When Ti2SiGe (Pmma) is calculated with DFT (PBEsol), the minimum optical phonon frequency ω_min at the Γ point (imaginary modes negative) is 86.87 cm^-1.